{"formula": "gaseous Hf(NH2)(NMe2)2⁻", "case": "singlet, anion of: amidobis(dimethylamido)hafnium", "xc": "ωB97X-D3(BJ)", "shortest Hf-N distance (center to ligand) [Å]": 2.077, "longest Hf-N distance (center to ligand) [Å]": 2.083, "smallest N-Hf-N angle [degrees]": 113, "largest N-Hf-N angle [degrees]": 124}
{"formula": "cubic HfN", "sg": "Fm-3m, #225", "case": "in tension along [100], other stresses relaxed", "xc": "r2SCAN meta-GGA", "remark": "past the first instability in r2SCAN", "shortest Hf-N distance (among the unstrained crystal's neighbours, at the highest stress) [Å]": 2.23, "longest Hf-N distance (among the unstrained crystal's neighbours, at the highest stress) [Å]": 2.51}
{"formula": "gaseous Hf(NEtMe)2⁺", "case": "doublet, rearranged, cation of: bis(ethylmethylamido)hafnium", "xc": "ωB97X-D3(BJ)", "shortest Hf-N distance [Å]": 1.971}
{"formula": "gaseous Hf(NMe2)2(OMe)⁻", "case": "singlet, anion of: bis(dimethylamido)(methoxo)hafnium", "xc": "ωB97X-D3(BJ)", "shortest Hf-N distance (center to ligand) [Å]": 2.078, "longest Hf-N distance (center to ligand) [Å]": 2.089, "Hf-O distance [Å]": 1.957, "N-Hf-N angle [degrees]": 108, "smallest N-Hf-O angle [degrees]": 115, "largest N-Hf-O angle [degrees]": 137}
{"formula": "gaseous Hf(NEtMe)3⁺", "case": "singlet, rearranged, cation of: tris(ethylmethylamido)hafnium", "xc": "ωB97X-D3(BJ)", "shortest Hf-N distance [Å]": 1.985}
{"formula": "gaseous Hf(NH2)(NMe2)⁻", "case": "doublet, anion of: amido(dimethylamido)hafnium", "xc": "ωB97X-D3(BJ)", "remark": "more diffuse functions might bind the anion more", "shortest Hf-N distance (center to ligand) [Å]": 2.065, "longest Hf-N distance (center to ligand) [Å]": 2.078, "N-Hf-N angle [degrees]": 134}
{"formula": "gaseous Hf(NiPr2)4", "xc": "PBE0-D3(BJ)", "shortest Hf-N distance (centre to ligand) [Å]": 2.059, "longest Hf-N distance (centre to ligand) [Å]": 2.071, "intrinsic atomic orbital charge on the central Hf [e]": 1.34, "Bader charge on the central Hf [e]": 2.46}
{"formula": "gaseous Hf(NMe2)2(OiPr)⁺", "case": "singlet, cation of: bis(dimethylamido)(isopropoxo)hafnium", "xc": "ωB97X-D3(BJ)", "shortest Hf-N distance (center to ligand) [Å]": 1.970, "longest Hf-N distance (center to ligand) [Å]": 1.991, "Hf-O distance [Å]": 1.878, "N-Hf-N angle [degrees]": 112, "smallest N-Hf-O angle [degrees]": 110, "largest N-Hf-O angle [degrees]": 114}
{"formula": "gaseous Hf(NH2)2(NMe2)2⁺", "case": "doublet, cation of: diamidobis(dimethylamido)hafnium", "xc": "ωB97X-D3(BJ)", "shortest Hf-N distance (center to ligand) [Å]": 1.997, "longest Hf-N distance (center to ligand) [Å]": 2.233, "smallest N-Hf-N angle [degrees]": 96, "largest N-Hf-N angle [degrees]": 116}